Computed values

r2SCAN meta-GGA run on 1T-lithium titanium disulfide (P-3m1), biaxial ε_∥ = +0.8%, (11-20) plane finished: electronic density of states near the Fermi level (within about 0.2 eV) = 0.542 states/eV per atom, mean Fermi speed = 3.534 10⁵ m/s, Drude ħω_p (rms average over x, y and z) = 3.688 eV, mean ρ_0 × λ over crystal directions = 14.91 10⁻¹⁶ Ω m², energy relative to the unstrained structure = 0.994 meV atom⁻¹, average in-plane normal stress (+ tensile, − compressive) = 1.209 GPa
revPBE+SOC run on β-NiZn (Pm-3m), in the unit cell of NiAl finished: electronic density of states near the Fermi level (within about 0.2 eV) = 0.586 states/eV per atom, mean Fermi speed = 4.448 10⁵ m/s, highest spin magnetic moment among all atomic sites = 0.000 Bohr magnetons
PW91 run on WSi (Pm-3m) finished: electronic density of states near the Fermi level (within about 0.2 eV) = 1.100 states/eV per atom
revPBE run on TiTaC (P3m1), on the lattice of TiWC finished: electronic density of states near the Fermi level (within about 0.2 eV) = 0.880 states/eV per atom, mean Fermi speed = 2.891 10⁵ m/s
r2SCAN meta-GGA run on Ti3CN2 (I4/mmm) finished: electronic density of states near the Fermi level (within about 0.2 eV) = 0.343 states/eV per atom, Drude ħω_p (rms average over x, y and z) = 6.197 eV, intraband plasma frequency ω_p (E ∥ ab) = 6.761 eV, c-axis unscreened plasma energy = 4.879 eV, mean ρ_0 × λ over crystal directions = 8.538 10⁻¹⁶ Ω m², ρλ perpendicular to the c-axis = 7.310 10⁻¹⁶ Ω m²
GGA-PBE run on CsCl-type LuHg finished: electronic density of states near the Fermi level (within about 0.2 eV) = 0.659 states/eV per atom, mean Fermi speed = 5.590 10⁵ m/s
GGA-PBEsol run on W3Ru (Pm-3m) finished: electronic density of states near the Fermi level (within about 0.2 eV) = 0.954 states/eV per atom, mean Fermi speed = 5.931 10⁵ m/s, Drude ħω_p (rms average over x, y and z) = 8.279 eV, mean ρ_0 × λ over crystal directions = 4.945 10⁻¹⁶ Ω m²
AM05 run on ZrNbC (R3m), on the lattice of TiNbC finished: electronic density of states near the Fermi level (within about 0.2 eV) = 0.638 states/eV per atom, mean Fermi speed = 4.004 10⁵ m/s
vdW-DF-C09 run on TiCd (P4/nmm), under biaxial strain of +3% in the (001) plane, other dimensions fixed finished: electronic density of states near the Fermi level (within about 0.2 eV) = 0.709 states/eV per atom, mean Fermi speed = 3.132 10⁵ m/s, average in-plane normal stress (+ tensile, − compressive) = 5.994 GPa
GGA-PBE run on W2PtAl5 (P4/mmm) finished: electronic density of states near the Fermi level (within about 0.2 eV) = 0.529 states/eV per atom
r2SCAN meta-GGA run on HfZr3C4 (P4/mmm) finished: electronic density of states near the Fermi level (within about 0.2 eV) = 0.127 states/eV per atom
DFT-LDA run on copper diselenide (Pnnm) finished: electronic density of states near the Fermi level (within about 0.2 eV) = 0.460 states/eV per atom
r2SCAN meta-GGA run on fcc metallic silver, at a pressure of 3 GPa finished: electronic density of states near the Fermi level (within about 0.2 eV) = 0.254 states/eV per atom, mean Fermi speed = 14.79 10⁵ m/s
optB88-vdW run on TaRhCo2 (P4/mmm) finished: electronic density of states near the Fermi level (within about 0.2 eV) = 0.856 states/eV per atom, mean Fermi speed = 3.074 10⁵ m/s
rev-vdW-DF2 run on VAlB (Cmcm), in the unit cell of MoAlB finished: electronic density of states near the Fermi level (within about 0.2 eV) = 0.600 states/eV per atom
LDA (VWN) run on Hf3VN4 (Pm-3m) (remark: not the ground state) finished: electronic density of states near the Fermi level (within about 0.2 eV) = 0.517 states/eV per atom, spin polarization near the Fermi level = 28.05 %, highest spin magnetic moment among all atomic sites = 1.174 Bohr magnetons
DFT-LDA run on cubic Laves phase SrIr2, biaxial ε_∥ = -3%, (001) plane finished: electronic density of states near the Fermi level (within about 0.2 eV) = 1.022 states/eV per atom
BLYP run on WP (I41md) finished: electronic density of states near the Fermi level (within about 0.2 eV) = 0.600 states/eV per atom, mean Fermi speed = 4.275 10⁵ m/s
PBEsol+D3(BJ) run on blue gold (AuIn2), under uniaxial strain of -2% in the [110] direction finished: electronic density of states near the Fermi level (within about 0.2 eV) = 0.348 states/eV per atom, mean Fermi speed = 11.32 10⁵ m/s
GGA-PBEsol run on YSn3 (Pm-3m), in the unit cell of YIn3 finished: electronic density of states near the Fermi level (within about 0.2 eV) = 0.532 states/eV per atom, mean Fermi speed = 7.438 10⁵ m/s, Drude ħω_p (rms average over x, y and z) = 7.742 eV, mean ρ_0 × λ over crystal directions = 8.652 10⁻¹⁶ Ω m²
r2SCAN meta-GGA run on B2 SiRu finished: electronic density of states near the Fermi level (within about 0.2 eV) = 0.113 states/eV per atom, Drude ħω_p (rms average over x, y and z) = 5.758 eV, mean ρ_0 × λ over crystal directions = 17.84 10⁻¹⁶ Ω m²
DFT-LDA run on tantalum monophosphide (P-6m2) finished: electronic density of states near the Fermi level (within about 0.2 eV) = 0.148 states/eV per atom, Drude ħω_p (rms average over x, y and z) = 2.201 eV, intraband plasma frequency ω_p (E ∥ ab) = 1.958 eV, c-axis unscreened plasma energy = 2.619 eV, mean ρ_0 × λ over crystal directions = 47.87 10⁻¹⁶ Ω m², ρλ perpendicular to the c-axis = 56.27 10⁻¹⁶ Ω m²
GGA-PBEsol run on Ni2Ga3 (P-3m1), biaxial ε_∥ = +1%, (0001) plane finished: electronic density of states near the Fermi level (within about 0.2 eV) = 0.289 states/eV per atom, Drude ħω_p (rms average over x, y and z) = 5.422 eV, intraband plasma frequency ω_p (E ∥ ab) = 5.800 eV, c-axis unscreened plasma energy = 4.573 eV, mean ρ_0 × λ over crystal directions = 13.02 10⁻¹⁶ Ω m², ρλ perpendicular to the c-axis = 11.53 10⁻¹⁶ Ω m²
GGA-PBEsol run on HfTaCu2 (P-6m2) finished: electronic density of states near the Fermi level (within about 0.2 eV) = 0.802 states/eV per atom, mean Fermi speed = 2.920 10⁵ m/s, Hill-averaged shear modulus G_H = 38.29 GPa, E_VRH = 105.5 GPa, C11 = 186.5 GPa, C12 = 134.9 GPa